Calculated properties

With r2SCAN, we obtain for a nearest-neighbor H$_{\mathrm{i}}$–F$_{\mathrm{O}}$ pair in C-type O$_3$Sc$_2$ (defect charge of 0) (remark: such values missed their lab check, which had only other elements) an initial-state Sc 2p core-level shift ΔE$_B$ with respect to the perfect crystal for the atom at 0.5 Å from the defect centre of -0.06 eV, an initial-state Sc 2p core-level shift ΔE$_B$ with respect to the perfect crystal for the atom at 3.3 Å from the defect centre of 0.02 eV, an initial-state Sc 2p core-level shift ΔE$_B$ with respect to the perfect crystal for the atom at 3.4 Å from the defect centre of 0.27 eV, an initial-state Sc 2p ΔBE referenced to the defect-free host (1 atom, distance to defect center 3.6 Å, algebraic minimum over 2 nonequivalent sites at that distance) of 0.10 eV, a Sc 2p BE shift vs. defect-free bulk in the initial-state approximation (single atom 3.6 Å from the defect centre, higher-valued of 2 environments at this distance) of 0.24 eV and an initial-state Sc 2p core-level shift ΔE$_B$ with respect to the perfect crystal for the atom at 3.7 Å from the defect centre of 0.22 eV.